Simulation summary

cubic MnRuCoGa intermetallic (No. 216) / DFT-PBEsol / elastic constant C12: 215.8 GPa / elastic constant C44: 145.9 GPa / largest spin moment on one atom: 2.602 μB / Poisson's ratio (Hill average): 0.360
Mn2FeNi (I-4m2) / DFT-PBEsol (remark: doubtful) / elastic constant C12: 174.0 GPa / elastic constant C13: 112.5 GPa / elastic constant C33: 266.6 GPa / elastic constant C44: 168.5 GPa / largest spin moment on one atom: 2.012 μB / Poisson's ratio (Hill average): 0.216